{"formula": "O_i near the a-HfO₂/a-SiO₂ interface", "case": "a-SiO₂, distance to interface 2 = 0.7 Å, q = 0: bonds to 1 Hf + 1 Si, q = -2: bonds to 2 Hf + 1 Si", "xc": "hybrid DFT (HSE06)", "remark": "one site in one model; the defect moves or rebonds away from this site; its depth differs with its charge; this method missed its lab check", "0/-2 CTL referenced to the VBM of amorphous HfO₂ [eV]": 1.89, "CTL (0/-2) depth below the a-HfO₂ CBM [eV]": 3.66, "0/-2 CTL referenced to the VBM of amorphous SiO₂ [eV]": 2.36, "CTL (0/-2) depth below the a-SiO₂ CBM [eV]": 5.11}
{"formula": "diamond cubic silicon", "case": "point defect Er(Si), off-centre Er configuration, q = -1, n_def = 1 × 10^20 cm^-3, phonon–electron scattering omitted", "xc": "HSE06 (partly with r²SCAN force constants) + T-matrix and Boltzmann transport", "remark": "the same calculation in r2SCAN missed its lab check on dopants that give free carriers; from a small supercell, whose images affect the defect strongly; rough, as an atom is too loosely held to be harmonic", "loss of lattice thermal conductivity (LTC) at 300 K [%]": 79, "increase in thermal resistivity at 300 K [m K/kW]": 22}
{"formula": "a-InGaZnO₄ at a low density of 4.75 g/cm³", "case": "Ga atom (neighbours O at 1.80, 1.82, 1.86 and 1.88 Å; nearest metal Ga at 2.75 Å; 4.09 Å from the defect) at interstitial H (charge 0; as H on metal; nearest metals Zn at 1.6 Å, Ga at 3.5 Å, Ga at 4.1 Å, Ga at 4.2 Å and In at 4.4 Å)", "xc": "LAK on r²SCAN geometries", "remark": "a learned potential made the glass; this form is never the stable one in HSE06", "integrated s spin density within the atom's PAW sphere [electrons]": -0.001, "on-site p spin magnetisation within the PAW radius [electrons]": 0.002, "on-site d spin population (PAW sphere) [electrons]": 0.003}
{"formula": "Mg solute at the bcc Mo Σ5 (001) twist grain boundary", "case": "Γ = 1/0.99 atoms/nm²", "xc": "DFT (r2SCAN)", "remark": "only its sign was checked against measurements", "Rice-Wang change in cleavage work per impurity atom (negative when embrittling), impurity at its minimum-energy site on either cleaved surface [eV]": -1.81, "change in work of separation per unit area (solute at its most stable site on either fracture surface) [J m⁻²]": -0.29}
{"formula": "cubic cadmium telluride (CdTe)", "sg": "F4̄3m", "case": "three-layer twin on (111), both interfaces combined", "xc": "DFT (r2SCAN)", "normal displacement across the fault (positive for expansion) [Å]": 0.022, "potential energy offset for electrons across the fault, cation-face side minus anion-face side [eV]": 0.015}
{"formula": "gas-phase reaction Zr(MeCp)2Me(OMe) → Zr(MeCp)2HMe + HCHO", "xc": "transition-state theory on ωB97M-V//PBE0-D3(BJ)", "remark": "not checked against measurements; the saddle lies below the separated products", "lg(k∞/s⁻¹) at T = 200 °C": -13.2, "lg(k∞/s⁻¹) at T = 300 °C": -8.7, "lg(k∞/s⁻¹) at T = 400 °C": -5.6}
{"formula": "Ba-doped SrTiO₃ perovskite (4 Ba replacing Sr per 8 f.u.)", "case": "one quasi-random cell, (001) film at +3% biaxial strain, space group Ama2, pseudocubic axes a ≤ b, single domain at 0 K and fixed strain", "xc": "r²SCAN+rVV10 with PBEsol's Born charges and ε∞", "remark": "this method missed its lab check; for one orientation of the dopants; the cell is polar, so this may be a frozen ferroelectric's response; omits the quantum motion that keeps real SrTiO3 non-polar", "out-of-plane dielectric constant between fields of ±1 MV/cm": 65.7, "induced OOP polarization at a bias field of 1 MV/cm [μC cm⁻²]": 5.73, "out-of-plane Wst at 1 MV/cm [J/cm³]": 2.82}
{"formula": "gas-phase reaction IrCl → Ir + Cl", "xc": "a collision-limit estimate on r²SCAN-D4//PBE0-D3(BJ)", "remark": "not checked against measurements; spin-orbit coupling is treated only roughly", "upper bound on log10(k∞/s⁻¹) at 200 °C": -24.1, "upper bound on log10(k∞/s⁻¹) at 300 °C": -17.2, "upper bound on log10(k∞/s⁻¹) at 400 °C": -12.4}